Simulation summary

| compound | case | theory | remark | ionization potential (IP) [eV] |
|---|---|---|---|---|
| TiGeTe4 | neutral tellurium on the titanium site (TeTi) in a sheet, 36-atom supercell | DFT (r2SCAN) | doubtful | 4.7 |